Calculated properties

Q: What does r2SCAN+rVV10 give for the etch step (*O)(*Si)(*SiH)SiF + HF(g) + H2O(g) → (*Si)(*SiH)SiF2···*OH + H2O(g) (HF adding across the Si-O back bond, with H2O as the proton's relay; O inserted in one of its back bonds) on Si(100)-(2×1), with one H on each dimer atom (1.18 nm² cell)?
A: The Si-F distance at the transition state (a bond that the reaction forms) is 1.83 Å, the O-H distance at the transition state (a bond that the reaction forms, shorter of two) is 1.04 Å, the O-H distance at the transition state (a bond that the reaction forms, longer of two) is 1.41 Å, the F-H distance at the transition state (a bond that the reaction breaks) is 1.45 Å, the O-H distance at the transition state (a bond that the reaction breaks) is 1.09 Å and the lower bound on the transition state's imaginary frequency is 281 cm-1.